First-principles data

We ran r²SCAN on a random alloy of Ti2Ga0.75Sn0.25C in P63/mmc and found that its E_form is -0.86 eV atom⁻¹.
When LaNi2AsN in Cmcm is calculated with r²SCAN, the E_form is -0.83 eV atom⁻¹.
We ran r²SCAN on a random alloy of Zr0.75Mg0.25 in P63/mmc and found that its E_form is 0.05 eV atom⁻¹.
When monoclinic S4 Si1 Sn2 in P21/c is calculated with r2SCAN+rVV10, the E_form is -0.62 eV atom⁻¹.
We ran r2SCAN+rVV10 on a random alloy of CdTe0.886Se0.114 in F-43m and found that its E_form is -0.54 eV atom⁻¹.
When alpha-quartz SiO2 in P3221 is calculated with r²SCAN, the E_form is -3.02 eV atom⁻¹. As measured, it has a formation enthalpy of -910.94 kJ/mol (alpha quartz).
We ran r²SCAN on hexagonal S3 Ta2 in P6322 and found that its E_form is -1.22 eV atom⁻¹.
We ran r2SCAN+rVV10 on orthorhombic Ba1 O3 Sn2 in Pca21 and found that its E_form is -1.99 eV atom⁻¹.